When the reaction Ru(chd)(CO)3* → Ru(CO)3* + chd* on Ru(0001) precovered with 7.5 H per nm² (1.59 nm² cell, chd: 1,3-cyclohexadiene) is calculated with harmonic transition-state theory on rev-vdW-DF2 (remark: this method missed its lab check on clean surfaces' barriers; DFT didn't follow the whole path; may be too fast, as any rise to the separated fragments isn't counted), the log10 of the forward rate constant in s⁻¹ at 200 °C is -2.3, the log10 of the forward rate constant in s⁻¹ at 300 °C is 0.8, the log10 of the forward rate constant in s⁻¹ at 400 °C is 2.9 and the log10 of the unblocked reaction probability per gas-surface encounter at 300 °C (no blocking by the layer) is 0.0.